Calculated properties

According to PBEsol, Mg2CdHgSe4 [Cm] has an isotropic aggregate V_S of 1.689 km/s, an elastic Debye temperature θ_D of 188.2 K and a hole effective mass (harmonic mean over directions) of 0.288 mₑ.

At the PET-OMat-S+D3(BJ) (machine-learned potential) level, Rb2Pt4SeS5 [Cm] shows an isotropic aggregate V_S of 1.559 km/s and an elastic Debye temperature θ_D of 179.3 K.

According to MACE-MPA-0 (machine-learned potential), Pd8Cd5Au3Bi2 [Cm] has an isotropic aggregate V_S of 1.225 km/s and an elastic Debye temperature θ_D of 156.4 K.

According to PBEsol, RbTlIn2I3Cl [Pm] has an isotropic aggregate V_S of 1.013 km/s and an elastic Debye temperature θ_D of 98.94 K.

According to r2SCAN, HfZrCoSi2 [I-4m2] has an isotropic aggregate V_S of 2.425 km/s and an elastic Debye temperature θ_D of 318.1 K.

According to MACE-MPA-0 (machine-learned potential), ordered Rh7Si0.5Ge0.5 [Fmm2] has an isotropic aggregate V_S of 2.684 km/s and an elastic Debye temperature θ_D of 373.4 K.

According to MACE-MPA-0 (machine-learned potential), ZnCd3Se8 [R-3] has an isotropic aggregate V_S of 1.752 km/s and an elastic Debye temperature θ_D of 201.1 K.

At the Stillinger-Weber (force field) level, HgZnCd2S4 [Amm2] shows an isotropic aggregate V_S of 2.456 km/s and an elastic Debye temperature θ_D of 284.3 K.

According to PET-MAD-S 1.6 (machine-learned potential), Hf3MoS4Te2Se2 [Cm] has an isotropic aggregate V_S of 1.825 km/s and an elastic Debye temperature θ_D of 208.3 K.

According to PBEsol, CsNa2H2F [Immm] has an isotropic aggregate V_S of 2.117 km/s and an elastic Debye temperature θ_D of 265.4 K.

At the SevenNet-l3i5 (machine-learned potential) level, W2ReMoSn2 [Cmcm] shows an isotropic aggregate V_S of 1.638 km/s and an elastic Debye temperature θ_D of 205.1 K.

At the r2SCAN level, ScAl3Te6 [R3] shows an isotropic aggregate V_S of 2.058 km/s and an elastic Debye temperature θ_D of 224.2 K.

According to SevenNet-0 (machine-learned potential), Sr4ZnCdGe4O2S12 [P-4] has an isotropic aggregate V_S of 2.186 km/s and an elastic Debye temperature θ_D of 251.3 K.

At the SevenNet-l3i5 (machine-learned potential) level, TaIrCuNi3 [R3m] shows an isotropic aggregate V_S of 2.137 km/s and an elastic Debye temperature θ_D of 309.8 K.

At the PET-OMAD-S (machine-learned potential) level, Ag2Zn2InGaS6 [P1] shows an isotropic aggregate V_S of 2.179 km/s and an elastic Debye temperature θ_D of 263.3 K.

According to PBEsol, MnRu5Al4 [P4/mmm] has an isotropic aggregate V_S of 3.763 km/s and an elastic Debye temperature θ_D of 529.6 K.